Calculated properties

With r²SCAN, we obtain for ScAgZn11 (C2/m) an ωp of 5.58 eV, a √⟨v_F²⟩ of 8.46 ×10⁵ m/s, a resistivity–mean free path product (ρλ) of 14.1 ×10⁻¹⁶ Ω m², a smallest intraband plasma frequency of 5.09 eV, a maximum plasma energy ħω_p of 6.43 eV and a ρλ product along the best axis of 11.4 ×10⁻¹⁶ Ω m². Calculations on tetragonal Mg2N2Zn (I4/mmm, No. 139) with r²SCAN yield a hydrostatic pressure coefficient of the energy gap of -23.9 meV/GPa, a calculated slope of Eg versus the natural logarithm of volume of 2.82 eV, a calculated derivative of the smallest direct gap with respect to ln V of 2.51 eV and a bulk modulus B of 118 GPa. With r2SCAN+U+rVV10, we obtain for rhombohedral Cl6CsK2V (R3, No. 146) an electron DOS mass mde of 6.3 m_e, a conduction band effective density of states Nc at 300 K of 3.9e+20 cm^-3, a ΔE to next CB (same spin) of 1.47 eV, an exchange splitting between the conduction band minima of the two spin channels of 1.19 eV, an effective mass of a hole (m*h) of 26 m_e and a hole DOS mass mdh of 15 m_e. With r2SCAN+U, we obtain for LaCrTiO6 (P-31c) a calculated density of 4.89 g/cm^3.